Compound & Symmetry & Theory & Electron work function [eV] \\
\hline
(001) orthorhombic La$_3$Pt$_4$Zn$_7$ surface & Immm, #71 & r2SCAN & 3.08 \\